{"compound": "ordered In0.25Al0.75N", "space_group": "R3m, #160", "system": "(11-20) slab, 4.8 Å film", "method": "HSE06", "theoretical smallest direct gap [eV]": 2.043}
{"compound": "Rb2CdF2Cl2", "system": "slab cut parallel to the (100) plane, about 9 Å thick (on the ordered crystal's own axes), with Hg for the outermost Cd", "method": "HSE12s", "theoretical smallest direct gap [eV]": 5.298}
{"compound": "LuSeO3Cl", "space_group": "Pnma", "system": "(010) surface, 10.2 Å film", "method": "PBEsol", "theoretical smallest direct gap [eV]": 4.131}
{"compound": "PdSnS", "space_group": "P213", "system": "(001) surface, 9.2 Å film", "method": "HSE06", "theoretical smallest direct gap [eV]": 0.729}
{"compound": "RbTlZn2Sb2", "space_group": "P-3m1, #164", "system": "(11-20) slab, 4.5 Å film", "method": "HSE06", "theoretical smallest direct gap [eV]": 1.533}
{"compound": "BeZn2Se2Te", "space_group": "P3m1, #156", "system": "(11-20) slab, 9.9 Å film", "method": "HSE12s", "theoretical smallest direct gap [eV]": 2.950}
{"compound": "AgVF6", "space_group": "C2/m", "system": "(100) surface, 7.8 Å film", "method": "MS1", "theoretical smallest direct gap [eV]": 1.203}
{"compound": "KTlCl2", "space_group": "R3m", "method": "BLYP", "theoretical smallest direct gap [eV]": 3.899}